DFT results

[r2SCAN+rVV10] hydroxylated α-cristobalite SiO2(101) (single silanols, 4.9 OH/nm²), band of the Si-O stretch of OH bonded to Si (2 modes per cell) at the reacting site before the step O-Ru(C5H5)* + H2O + H2O → O-Ru(OH)* + CpH + H2O (earlier: RuCp2 binds at O-H and loses Cp as CpH), 1.6 nm² cell (remark: such values missed their lab check in r2SCAN+rVV10): harmonic band position averaged over modes with intensities as weights = 919 cm-1, ν̃_harm with H replaced by ²H = 923 cm-1
[rev-vdW-DF2] β-Si3N4(0001) with 6.0 NH2 and 6.0 NH per nm², band of the wag of NH2 bonded to Hf and Si (the lower in wavenumber of 2 such; one mode per cell) at the reacting site after the step N-H* + N-Hf(NH2)3* → (N)2Hf(NH2)2* + NH3 (earlier: HfCl4 binds at N-H and loses Cl as HCl, then NH3 replaces the grafted group's Cl with NH2, releasing HCl (three times)), 1.5 nm² cell (remark: such values missed their lab check in r2SCAN+rVV10; the product may have lower forms; less sure, as it couples to atoms that were held): harmonic frequency = 727 cm-1
[rev-vdW-DF2] otherwise H-covered Si(111), band of the rock of BH3 bonded to Si (2 modes per cell) at the reacting site after the step B2H6(g) → BH3* + BH3(g) (at two neighbouring top atoms (bare Si and bare Si)), 1.2 nm² cell (remark: the product may have lower forms): harmonic band position averaged over modes with intensities as weights = 569 cm-1
[rev-vdW-DF2] pristine m-HfO2(-111) surface, band of the antisymmetric Hf-O stretch of O bonded to three Hf (mixed with the antisymmetric Hf-O stretch of O bonded to two Hf; skeletal bend at Hf bonded to seven O; one mode per cell) at the reacting site after the step HfCl3* → HfCl2* + Cl* (earlier: HfCl4 dissociates at its bond to Cl), 1.3 nm² cell (remark: such values missed their lab check in r2SCAN+rVV10; the product may have lower forms; less sure, as it couples to atoms that were held): harmonic frequency = 623 cm-1